Calculated properties

Crystal; Symmetry; Theory; Calculated band gap Eg [eV]
Mg2CdSb2; P-4m2; r2SCANh; 1.27
CsCuF4; P-62m; HSE06; 3.52
NaCu2InI6; Pm; HSE06; 0.31
PON; I-4m2; HSE06; 6.64